| crystal | symmetry | functional | volume [Å³ per atom] |
|---|---|---|---|
| SrTe | P6<sub>3</sub>/mmc | r2SCAN | 38 |